Simulation summary

According to vdW-DF2, a cadmium-on-mercury substitution (Cd(Hg)) in tetragonal AgCuHgSiSe4 [I-4, No. 82] (sublattice concentration 1/4) has a calculated HOMO-LUMO gap of 0.000 eV. At the r2SCAN level, a sulfur-on-chlorine substitution (S(Cl)) in a sheet of tungstyl chloride (x_S = 25%) shows a calculated HOMO-LUMO gap of 0.578 eV. At the GW (G0W0 from r2SCAN) level, F substituting for O (site 1 of 4) in K2PbO2 [P-1] (1 in 16) shows a calculated HOMO-LUMO gap of 2.042 eV. According to r2SCAN0, neutral antisite arsenic on the gallium sublattice (As(Ga)) (site 2 of 5) in trigonal InGa5As4Sb2 [P3m1, No. 156] (36-atom simulation cell) has a calculated HOMO-LUMO gap of 0.000 eV. At the HISS level, neutral antisite tungsten on the gallium sublattice (W(Ga)) in cubic WGa4 [Im-3m, No. 229] (25-atom simulation cell) (remark: doubtful: the moment doesn't fit the electron count, so bands are partly filled on this k-mesh) shows a calculated HOMO-LUMO gap of 0.000 eV, a net spin magnetization integrated over the cell of 3.25 Bohr magnetons and a maximum local spin moment of 1.979 Bohr magnetons. According to r2SCAN, an antimony-on-cadmium substitution (Sb(Cd)) in chalcopyrite cadmium silicon diphosphide (sublattice concentration 1/8) has a calculated HOMO-LUMO gap of 0.000 eV. At the HSE06 level, rhombohedral copper trifluoride [R-3c, No. 167] shows a calculated HOMO-LUMO gap of 0.000 eV. At the HSE06 level, monoclinic In8As3Sb5 [Cm, No. 8] shows a calculated HOMO-LUMO gap of 0.064 eV. At the rev-vdW-DF2 level, a tin-on-antimony substitution (Sn(Sb)) in triclinic Bi2Sb2STe5 [P-1, No. 2] (sublattice concentration 1/6) shows a calculated HOMO-LUMO gap of 0.000 eV. According to HSE06, a niobium-on-tellurium substitution (Nb(Te)) in tetragonal Ba2CuTeO6 [I4/mmm, No. 139] (sublattice concentration 1/4) has a calculated HOMO-LUMO gap of 0.000 eV, a net spin magnetization integrated over the cell of 5 Bohr magnetons and a maximum local spin moment of 0.896 Bohr magnetons. According to PBEsol, a nickel-on-aluminum substitution (Ni(Al)) in monoclinic Ga3AlSb4 [Pm, No. 6] (sublattice concentration 1/4) has a calculated HOMO-LUMO gap of 0.000 eV. According to HSE06, a niobium-on-tungsten substitution (Nb(W)) in a sheet of tungsten dioxydifluoride (x_Nb = 25%) has a calculated HOMO-LUMO gap of 1.600 eV, a net spin magnetization integrated over the cell of 1 Bohr magnetons and a maximum local spin moment of 0.493 Bohr magnetons. According to PBEsol+U, a neutral V vacancy in NbVO5 [P4/nmm] (28-atom cell) has a calculated HOMO-LUMO gap of 0.000 eV. According to LDA, a palladium-on-platinum substitution (Pd(Pt)) in trigonal YPt2B [P3212, No. 153] (sublattice concentration 1/18) has a calculated HOMO-LUMO gap of 0.000 eV. At the HSE06 level, a neutral germanium vacancy (V(Ge)) (site 1 of 2) in tetragonal GeSi3 [P-4m2, No. 115] (48-atom simulation cell) (remark: doubtful: a label or description may not fit the structure that was computed) shows a calculated HOMO-LUMO gap of 0.000 eV. At the r2SCAN+D3(BJ)-ATM level, Si substituting for As (site 1 of 3) in Al5NAs3Sb [Cm] (1 in 18) shows a calculated HOMO-LUMO gap of 0.000 eV.